1. the gas-phase dissociation C2H3Cl⁻ (in loosely held pieces) → CH2CCl⁻ + H, parent molecule: chloroethylene: ωB97M-V//ωB97X-D3(BJ) (remark: not checked against measurements; the ion is at best metastable) 0 K dissociation energy 2.75 eV
2. bare CoSi2(111) slab whose topmost trilayer is Si–Co–Si, surface Co atom (bonded to 7 Si, and to C of the adsorbate; 0.4 Å below the adsorbate-free surface's top heavy atom) beside reacted EtCOOH (split into C3H5O (on Co and Si) and OH (on Si)), adsorbed at a surface density of 0.91 × 10¹⁴ per cm²: RPBE ΔSCF on r2SCAN+rVV10 geometries (remark: its lab check passed, but had no case like this; other products may be lower) Co 2p3/2 CLS relative to the substrate component 0.37 eV
3. reaction Ir(EtCp)* + O* → Ir(cyclo[C(CHCH3)CHCHCHCH])* + OH* on Ir(211): harmonic transition-state theory on RPBE//rev-vdW-DF2 log10(k_f/s⁻¹) at 200 °C, per site at unit coverages 3.3, log10(k_f/s⁻¹) at 300 °C, per site at unit coverages 5.1, log10(k_f/s⁻¹) at 400 °C, per site at unit coverages 6.4, log10 of the reverse rate constant in s⁻¹ at 300 °C, per site at unit coverages 1.5
4. cubic diamond (C), S on a lattice site, uncharged: HSE (remark: from a small supercell, whose images affect the defect strongly; the force constants are rough) on-site IFC of S (softest axis) 27.9 eV/Å², intermediate principal on-site spring constant k_mid of sulfur 57.5 eV/Å², S self-force constant along the stiffest principal axis 57.5 eV/Å²
5. α-Al2O3 in R-3c, N on O's site next to a vacancy of Al, charge +4, C1 symmetry: RPBE at r2SCAN's lattice length of the shortest N–O bond at the defect center 1.212 angstrom
6. sulfur at the coincidence-lattice interface of molybdenum (110) with the (0001) face of β-phase Si3N4, one solute atom per 1.05 nm², with Si3N4 strained 3.6% and 1.5% to fit a 15:2 surface-cell match at 19.5° rotation: GGA-PBEsol (remark: not checked against measurements; an idealized interface, with no sites tried inside the Si3N4) ΔE_seg for the most stable segregation site, bulk Mo substitutional reference (negative = attractive) -2.18 eV
7. amorphous In-Zn mixed oxide with a molar In-to-Zn ratio of 2:1, O atom (bonded to 3 In; 3.95 Å from the defect) at interstitial H (charge -1; as H on metal; nearest metals Zn at 1.6 Å, Zn at 1.7 Å, In at 3.0 Å, Zn at 3.3 Å and In at 3.4 Å): LAK on r2SCAN geometries (remark: such values missed their lab check; a learned potential made the glass; usually not the lowest form at this charge) ¹⁷O quadrupole coupling constant (C_Q) 3.60 MHz
8. (101) surface of α-cristobalite SiO2 with a single-silanol density of 4.9 nm⁻², surface O atom (bonded to Si, and to Hf of the adsorbate; 0.3 Å below the adsorbate-free surface's top heavy atom) beside the adsorbed product of the step Hf-O-H* + Sn(NMe2)4 → Hf-O-Sn(NMe2)3* + HNMe2 (earlier: HfCl4 binds at O-H and loses Cl as HCl, then H2O replaces the grafted group's Cl with OH, releasing HCl (three times)), adsorbed at a surface density of 0.61 × 10¹⁴ per cm²: HSE06 ΔSCF on r2SCAN+rVV10 geometries (remark: its lab check passed, but had no case like this; the product may have lower forms) O 1s binding energy (referenced to the vacuum level of the adsorbate-free surface, calibrated to one measured line) 536.70 eV, O 1s CLS relative to the substrate component -1.25 eV
9. TiN(100) (clean surface), tricarbonyl(1,3-cyclohexadiene)ruthenium adsorbed on a full inhibitor layer of butylphosphonic acid (bound by BuPO3H2 → PC4H10O3* + ½ H2; 5.6 per nm²), less one molecule per cell,, cell footprint 1.78 nm², gas pressure set to 10 Pa: transition-state theory on r2SCAN+rVV10 (remark: not checked against measurements; with estimated vibrations) log10 of the equilibrium fractional coverage by the intact molecule at 250 °C, ignoring reactions -9.3
10. hydroxylated rutile SnO2(110) with 4.7 terminal OH and 4.7 bridging OH per nm², reaction O-H* + InEt3 → O-InEt2* + C2H6 (first ligand exchange), lateral cell area of 1.29 nm²: HSE06-D3(BJ)//r2SCAN+rVV10 (remark: not checked against measurements; sensitive to the slab's thickness) reaction energy from separated reactants to separated products, best site found -2.36 eV
11. dissociative electron attachment to gas-phase NiI2 yielding NiI⁻ + I: ωB97M-V//ωB97X-D3(BJ) (remark: not checked against measurements; a ground state's spin is unsure) thermochemical threshold at 0 K 0.87 eV
12. InF3(01-12), reaction In* + 3 F* + 2 CO(g) → In vacancy + InF3(CO)2(g) at a top In atom (originally bonded to 6 F), 1.17 nm² cell: RPBE//r2SCAN+rVV10 (remark: not checked against measurements) total reaction energy per atom removed 2.81 eV
13. amorphous In-Ga-Zn oxide (In:Ga:Zn = 3:1:1), In atom (bonded to 6 O; 3.24 Å from the defect) at an O vacancy holding one H (charge +1; as H on metal; the missing O was bonded to 3 In; nearest metals In at 2.0 Å, In at 2.1 Å, In at 2.2 Å, In at 3.2 Å and Ga at 3.6 Å): HSE06 on r2SCAN geometries (remark: such values missed their lab check, which had only other elements; a learned potential made the glass) ¹¹⁵In NMR quadrupolar coupling parameter C_Q 220 MHz
14. Mo(110)-(2×1) with 0.5 ML of O in threefold hollow sites, N atom (bonded to O, and to 3 Mo of the surface) of intact adsorbed NO, adsorbed at a surface density of 0.89 × 10¹⁴ per cm²: PBEsol ΔSCF on r2SCAN+rVV10 geometries (remark: not checked against measurements; a bond of the surface opens) N 1s chemical shift from nitrogen bonded to 3 H in the free NH3 molecule, vacuum-referenced by adding the adsorbate-free surface's work function -1.84 eV
15. diamond cubic Si, Ga on a lattice site neighboring Ga on a lattice site, charge -1, spin 1/2, about D3d symmetry, nucleus: Si with 4 Si at 2.35 to 2.36 Å, 7.61 Å from the atom with the most spin, mean of 6 alike: DD-PBE0 on HSE06 geometries local spin population from Voronoi analysis 0.007 electrons
16. InFCl⁻(g) → InF⁻(g) + Cl(g): ωB97M-V//ωB97X-D3(BJ) (remark: not checked against measurements) 0 K dissociation energy 4.80 eV